When the reaction O-H* + HfCpCl3 → O-HfCl3* + CpH (HfCpCl3 = trichloro(cyclopentadienyl)hafnium) at a full inhibitor layer of (dimethylamino)trimethylsilane (bound by SiMe3(NMe2) + H* → SiC3H9* + C2H7N; 2.8 per nm²) on a-SiO2 with a surface OH coverage of 4.1 per nm² (1.45 nm² supercell, gas pressure 10 Pa) is calculated with transition-state theory on r2SCAN+rVV10 (remark: not checked against measurements; a higher saddle may lie on the way; one patch of a glass that a learned potential made; the slab has a lower form; with estimated vibrations), the log10 of the prefactor of the reaction from the adsorbed state in s⁻¹ (250 °C) is 11.4 and the log10 of the rate constant of the reaction from the adsorbed state in s⁻¹ (250 °C) is -15.2.